First-principles data

Zr₈NbV₁₅O₅₆ (space group R3)
functional: HSE06
theoretical electronic band gap Eg with SOC included: 4.05 eV

Ag₁₂Al₁₁SbSe₁₂S₁₂ (space group P1)
functional: r2SCANh
theoretical electronic band gap Eg with SOC included: 2.24 eV
mass per unit volume: 4.55 g cm⁻³
signed distance to the hull of all other phases (positive above): 33 meV atom⁻¹

Mg₈Al₈O₇N₈Se (space group P1)
functional: HSE06
theoretical electronic band gap Eg with SOC included: 4.07 eV
mass per unit volume: 3.19 g cm⁻³
signed distance to the hull of all other phases (positive above): 139 meV atom⁻¹

Ca₇CdZr₁₂O₃₂ (space group Cm)
functional: HSE06
theoretical electronic band gap Eg with SOC included: 5.38 eV